First-principles data

In experiments on undoped Si (Fd-3m), the band gap is 1.1 eV (bulk). When substitutional Pb in silicon (Si) (substitution level 1/54) is calculated with DFT-LDA, the computed widest band gap in the vicinity of the Fermi level is 0.414 eV and the computed HOMO-LUMO gap is 0.414 eV.

We ran GGA-PBEsol on the (100) monoclinic AgYSSe surface (space group P21, monoclinic) (d_slab = 12.5 Å) and found that its ionisation energy is 5.35 eV.